Relaxed structures from a DFT study of these cases:
- (2,4-dimethylpentadienyl)(ethylcyclopentadienyl)ruthenium adsorbed on amorphous TiO2 with 4.1 OH per nm²
- the reaction O-H* + Ru(EtCp)(dmpd) → O-Ru(EtCp)* + Hdmpd (Ru(EtCp)(dmpd) = (2,4-dimethylpentadienyl)(ethylcyclopentadienyl)ruthenium) on amorphous TiO2 with 4.1 OH per nm²
- the reaction O-H* + Ru(EtCp)(dmpd) → O-Ru(dmpd)* + EtCpH (Ru(EtCp)(dmpd) = (2,4-dimethylpentadienyl)(ethylcyclopentadienyl)ruthenium) on amorphous TiO2 with 4.1 OH per nm²

They can include metastable forms and reference structures, such as a clean host or a free molecule. Learned potentials proposed many of the starting structures, and made any amorphous part.

A slab (C7H14O75RuTi36), relaxed in r2SCAN+rVV10 with the first 47 atoms held:
133
Lattice="13 0 0 -6.5 11.2583 0 0 0 32.5" pbc="T T F"
O 7.145 3.862 6
O -3.152 5.491 6.403
O 4.19 3.112 6.476
O 3.922 0.177 6.751
Ti 8.773 4.061 6.781
O -2.293 8.465 6.923
O 9.6 2.466 7.042
Ti 5.65 3.967 7.07
Ti -2.344 6.75 7.476
Ti 3.905 1.723 7.724
O 5.365 5.664 7.66
Ti -2.189 10.043 7.885
O -0.652 6.258 7.987
Ti 9.406 1.253 8.396
O 8.118 4.448 8.43
O 4.618 8.38 8.356
O 4.009 11.092 8.418
O 5.609 2.754 8.466
O 7.615 0.843 8.588
O 2.293 1.978 8.579
O -0.467 9.516 8.633
O -3.709 9.711 8.83
Ti 5.281 6.845 9.042
O 4.681 0.531 9.054
O -3.212 6.684 9.059
O 7.301 7.459 9.077
O 1.489 4.777 9.332
O 6.505 10.214 9.358
Ti 4.756 9.804 9.48
Ti 6.247 1.338 9.596
Ti 8.244 5.801 9.605
Ti 0.102 5.889 9.558
Ti -5.104 9.102 9.731
O 9.808 2.031 9.946
O 3.756 6.204 9.909
Ti 1.299 1.832 10.098
Ti 0.307 9.35 10.187
O 2.165 9.78 10.227
O -0.526 1.768 10.281
O 6.402 5.481 10.282
O 0.693 7.411 10.531
Ti 2.87 4.807 10.566
O -1.097 5.112 10.661
O 4.293 3.589 10.766
O 5.373 8.192 10.752
O -0.17 11.157 10.923
O 1.778 0.325 10.963
O 6.813 2.613 10.988
O 8.92 5.01 11.135
Ti 10.983 1.405 11.199
O 4.392 10.716 11.267
O 1.798 3.079 11.365
Ti 5.812 4.257 11.427
O -1.418 8.966 11.38
O -4.482 8.754 11.457
Ti -2.441 4.915 11.839
Ti 2.661 10.115 11.948
O 8.772 0.719 12.107
O 2.015 5.561 12.115
O 10.687 3.035 12.182
O 3.173 8.149 12.248
Ti 5.067 7.491 12.345
Ti -2.943 8.519 12.318
O 0.892 9.375 12.338
O 4.728 5.574 12.386
Ti 1.533 7.324 12.432
Ti 7.458 1.86 12.575
O -2.538 6.721 12.552
Ti -0.776 10.404 12.622
Ti 2.131 0.015 12.738
O -2.731 10.448 12.881
O 6.818 7.001 13.017
O 11.868 1.132 13.093
Ti 1.896 3.319 13.235
O 6.165 0.847 13.309
O 6.397 3.863 13.281
O 5.431 8.955 13.487
O 2.248 1.575 13.58
H -0.361 5.864 13.574
O 0.105 6.713 13.603
O -5.598 10.332 13.662
O -2.068 4.758 13.815
Ti -1.466 2.907 13.907
O 0.282 3.481 13.997
Ti 7.301 8.376 14.036
O 3.381 10.444 14.014
Ti 5.221 10.745 13.961
O 8.384 2.504 14.076
O -3.771 8.151 14.098
O 3.311 3.957 14.209
Ti 4.848 4.863 14.186
O -0.774 9.492 14.331
O 1.75 8.202 14.42
H 7.103 0.345 14.496
Ti -2.896 6.405 14.481
O 4.451 6.584 14.709
Ti 7.558 4.012 15.064
O 8.625 5.472 15.08
Ti -0.062 8.045 15.156
O 7.637 0.108 15.293
O 10.706 2.225 15.353
O -1.606 6.978 15.569
Ti 2.384 9.577 15.559
H -3.429 11.136 15.618
Ti 9 1.586 15.694
O 5.93 4.494 15.68
O 6.708 8.137 15.735
O 5.643 10.968 15.72
H 4.705 1.959 16.083
H 6.252 10.319 16.103
Ti 5.022 7.483 16.165
Ru -0.693 10.558 16.264
O 3.747 8.745 16.399
C -2.718 11.209 16.429
O 8.139 2.915 16.495
O 0.784 9.034 16.51
H -3.623 8.588 16.619
O 9.554 0.028 16.706
C 4.662 1.046 16.659
H 4.018 11.206 16.817
C -2.48 10.184 17.407
H 5.458 5.529 17.456
O 5.099 6.416 17.609
C -3.293 8.948 17.595
C 5.479 0.709 17.802
H -2.674 8.158 18.03
H -5.135 10.004 18.055
H 6.258 1.323 18.228
C -1.422 10.673 18.249
C -4.513 9.212 18.481
H 7.877 8.313 18.571
H -0.965 10.118 19.057
H -4.215 9.531 19.481
